the Σ3 (111)[1-10] symmetric tilt grain boundary in fcc Ir, pulled along its normal at 0 K with the lateral lattice held, 12-site bicrystal 2.7 Å across at its narrowest with boundaries 13 Å apart
functional: GGA-PBEsol
remark: not checked against measurements
change in the ideal tensile strength from the perfect crystal's (that being pulled the same way in its smallest cell): -10.4 %

Σ3 (111)[1-10] symmetric tilt grain boundary in fcc Cu, pulled along its normal at 0 K with the lateral lattice held, 12-site bicrystal 2.5 Å across at its narrowest with boundaries 12 Å apart
functional: GGA-PBEsol
remark: not checked against measurements; too small to tell from the scatter between runs
change in the ideal tensile strength from the perfect crystal's (that being pulled the same way in its smallest cell): 0.2 %

(10-12)[1-210] symmetric tilt grain boundary in hcp Ru, pulled along its normal at 0 K with the lateral lattice held, 32-site bicrystal 2.7 Å across at its narrowest with boundaries 13 Å apart
functional: RPBE
remark: not checked against measurements; too small to tell from the scatter between runs
change in the ideal tensile strength from the perfect crystal's (that being pulled the same way in its smallest cell): -6.0 %

Σ3 (111)[1-10] symmetric tilt grain boundary in fcc Rh, pulled along its normal at 0 K with the lateral lattice held, 12-site bicrystal 2.7 Å across at its narrowest with boundaries 13 Å apart
functional: RPBE
remark: not checked against measurements; too small to tell from the scatter between runs
change in the ideal tensile strength from the perfect crystal's (that being pulled the same way in its smallest cell): -5.9 %